How well do first-principles methods describe filled skutterudite YbFe4Sb12?

### Band gap
| source | value | notes |
|---|---|---|
| r2SCAN | 0.00 eV | calculated |
| experiment | 0 eV | filled skutterudite, a metal, no gap |

### Debye temperature
| source | value | notes |
|---|---|---|
| r2SCAN | 304 K | calculated |
| experiment | 190 K | filled skutterudite, polycrystal, calorimetric, fit between 5 and 15 K |